Within HSEsol, Ge replacing Sb (site 2 of 2) in Y6As2Sb3Bi [#2] (1 in every 12 substituted) is found to have a density of states within about 0.4 eV of the Fermi level of 0.124 states/eV per atom. Within DFT-PBEsol, a neutral Co antisite on the Sn site in Fe2CoSnN [#123] (calculated in a cell of 30 atoms) is found to have a density of states within about 0.4 eV of the Fermi level of 0.857 states/eV per atom, a spin polarisation near the Fermi level of -24.52 %, a net spin moment of the cell of 25.77 μB and a largest spin moment on one atom of 1.956 μB.